Computed values

1. RuRh3Pt4 (P4/mmm), on the lattice of RuRh3Al4: hybrid DFT (HSE06) calculated band gap 0.00 eV
2. B2Al4AsSb5 (P3m1, trigonal), strained +6.75% in shear between [0001] and [1-100]: M06-HF calculated band gap 4.59 eV
3. Li2Tl2STe3 (C2), -0.5% biaxial strain in the (001) plane: GW (G0W0 from r2SCAN) calculated band gap 1.54 eV
4. Cd2ZnSeSTe (Imm2, orthorhombic): M06-2X calculated band gap 3.78 eV